Computed values

According to PBEsol, GeBi2S2Te2 (Imm2, #44) (at 4 GPa) has a theoretical band gap of 0.00 eV.
At the rev-vdW-DF2 level, Au2SnH8 (P-1, #2) (-0.8% uniaxial strain along [100]) (remark: doubtful: the average over energy may be far from the value at the Fermi level itself, and can even change the other way) shows a density of states N(E) averaged over approximately E_F ± 0.4 eV of 0.058 states/eV per atom.
According to HSE06, Ti5Pb (Cmmm) has a V/N of 18.1 Å3/atom.
At the r²SCAN level, ordered Sr0.25Ba0.75Au (P3m1, #156) shows a density of states N(E) averaged over approximately E_F ± 0.2 eV of 0.583 states/eV per atom, a polycrystalline shear modulus in the Voigt-Reuss-Hill approximation of 7.42 GPa, a Young's modulus E in the Hill approximation of 19.95 GPa, a c11 of 53.15 GPa, a c12 of 33.56 GPa and a c13 of 8.19 GPa.